DFT results

Calculations on PtGe (platinum germanide) (space group P6$_{3}$/mmc) with GGA-PBEsol (remark: doubtful: two programs disagree under PBEsol) yield an Im(ñ) at 589 nm of 3.647 and an index of refraction at 193 nm of 1.444. With HSE12s, we obtain for Pb3CdSe4 (space group I4/mmm) (remark: doubtful) an Im(ñ) at 589 nm of 1.243. Calculations on intermetallic Rh$_{8}$CuNi (space group P4/mmm) (16 GPa) with r²SCAN (remark: doubtful: two programs disagree under PBEsol) yield an Im(ñ) at 589 nm of 6.080. Calculations on KBaHgSb (space group P4/nmm) with GGA-PBEsol (remark: doubtful) yield an Im(ñ) at 589 nm of 3.360. Calculations on intermetallic Au$_{2}$Cu (space group Fmmm) (chemically ordered, I4mm) with GGA-PBEsol yield an Im(ñ) at 589 nm of 3.082 and an Im(ñ) at 193 nm of 1.523. Calculations on LaSn$_{2}$TaO$_{6}$ (lanthanum tin tantalum oxide) (space group Fm-3m) with SCAN+rVV10 (remark: doubtful) yield an Im(ñ) at 589 nm of 0.194. Calculations on TaP (tantalum phosphide) (space group I4$_{1}$md) ((100)-plane biaxial strain: +3%, cell clamped out of plane) with r²SCAN (remark: doubtful: two programs disagree under PBEsol) yield an Im(ñ) at 589 nm of 2.235. Calculations on VPt8 (space group I4/mmm) with r²SCAN (remark: doubtful: two programs disagree under PBEsol) yield an Im(ñ) at 589 nm of 5.439. With r²SCAN, we obtain for NbTaGe (niobium tantalum germanide) (space group P4/nmm) (remark: doubtful: two programs disagree under PBEsol) an Im(ñ) at 589 nm of 2.563. With r²SCAN, we obtain for Hf$_{3}$GeO (space group Cmcm) (remark: doubtful: two programs disagree under PBEsol) an Im(ñ) at 589 nm of 2.790 and an Im(ñ) at 193 nm of 1.836. With GGA-PBEsol, we obtain for Lu$_{2}$Ni$_{4}$InSi$_{3}$ (lutetium nickel indium silicide) (space group P-4m2) (remark: doubtful) an Im(ñ) at 589 nm of 2.720. With SOGGA11-X, we obtain for ordered Tl$_{2}$Cd$_{0.5}$Hg$_{0.5}$SiTe$_{4}$ (space group P-42m) (remark: doubtful) an Im(ñ) at 589 nm of 0.000. With GGA-PBEsol, we obtain for WMo$_{4}$Si$_{3}$ (tungsten molybdenum silicide) (space group I4/mcm) (remark: doubtful: two programs disagree under PBEsol) an Im(ñ) at 589 nm of 2.672. Calculations on SbInO$_{3}$ (space group Cm) with DSH yield an Im(ñ) at 589 nm of 0.000. With HSE, we obtain for PbS (lead sulfide) (space group Cmcm) (4 GPa) (remark: doubtful) an Im(ñ) at 589 nm of 0.381. Calculations on In3GaAs3Bi (space group P4/mmm) with BEEF-vdW (remark: doubtful) yield an Im(ñ) at 589 nm of 5.343. With GGA-PBEsol, we obtain for intermetallic RuIrCo (space group Pmm2) (remark: doubtful: two programs disagree under PBEsol) an Im(ñ) at 589 nm of 5.892 and an Im(ñ) at 193 nm of 2.129. With SOGGA11, we obtain for intermetallic CuSnAgIn (space group Pmm2) an Im(ñ) at 589 nm of 4.905, an index of refraction at 193 nm of 0.604 and an Im(ñ) at 193 nm of 1.724. With GGA-PBEsol, we obtain for intermetallic Cr$_{7}$Sn (space group Pm-3) (remark: doubtful: two programs disagree under PBEsol) an Im(ñ) at 589 nm of 4.545. With r²SCAN, we obtain for Li4CdN2 (space group C2/m) (+2.4% biaxial strain in the (0001) plane) (remark: doubtful) an Im(ñ) at 589 nm of 0.233. Calculations on CsBrI6 (space group R-3m) with HSE (remark: doubtful) yield an Im(ñ) at 589 nm of 0.117. With HSE, we obtain for In4Al2Sb3As3 (space group P-4m2) (-2.4% biaxial strain in the (001) plane) (remark: doubtful) an Im(ñ) at 589 nm of 0.496. Calculations on CO$_{2}$ (space group R-3m) (1.5 GPa) with DD-PBE0 yield an Im(ñ) at 589 nm of 0.000 and an Im(ñ) at 193 nm of 0.000. With HSE, we obtain for ordered Cd$_{0.2}$Hg$_{0.6}$Mg$_{0.2}$Se (space group Imm2) (1.5 GPa) (remark: doubtful) an Im(ñ) at 589 nm of 0.442. Calculations on Cr (space group Im-3m) (under biaxial strain of -1% in the (001) plane) with r²SCAN (remark: doubtful: two programs disagree under PBEsol) yield an Im(ñ) at 589 nm of 4.031 and an Im(ñ) at 193 nm of 2.569. Calculations on H$_{6}$FeO$_{3}$F$_{3}$ (space group R3m) with HSE (remark: not the ground state) yield an Im(ñ) at 589 nm of 0.000. With GW (G0W0 from HSE06), we obtain for ordered AgCNTe$_{0.75}$S$_{0.25}$ (space group Pm) (under biaxial strain of +4.5% in the (001) plane) (remark: doubtful) an Im(ñ) at 589 nm of 0.000. With GGA-PBEsol, we obtain for ordered Sr$_{0.5}$Ca$_{0.5}$Te$_{2}$ (space group P4/nbm) (remark: doubtful: two programs disagree under PBEsol) an Im(ñ) at 589 nm of 1.315. With r²SCAN, we obtain for intermetallic W$_{2}$RuCo$_{3}$ (space group R-3m) (remark: doubtful: two programs disagree under PBEsol) an Im(ñ) at 589 nm of 4.288 and an Im(ñ) at 193 nm of 2.514. Calculations on Hg$_{2}$ZnS$_{2}$Se (space group I4mm) with GGA-PBEsol (remark: doubtful: two programs disagree under PBEsol) yield an Im(ñ) at 589 nm of 0.882. Calculations on Ba$_{2}$Y$_{2}$O$_{5}$ (barium yttrium oxide) (space group P2$_{1}$/c) (keeping the Ba$_{2}$Bi$_{2}$O$_{5}$ lattice) with HSE yield an Im(ñ) at 589 nm of 0.000. Calculations on SnS$_{2}$ (tin sulfide) (space group P-6m2) with rev-vdW-DF2 (remark: doubtful) yield an Im(ñ) at 589 nm of 0.967.